Computed values

Task: estimate the r2SCAN meta-GGA result for SiY (space group Pnma).
Answer: Vzz at the Y nucleus -1.98 ×10²¹ V/m², EFG asymmetry (Y) 0.18, Vzz at the Si nucleus -2.83 ×10²¹ V/m² and EFG asymmetry (Si) 0.56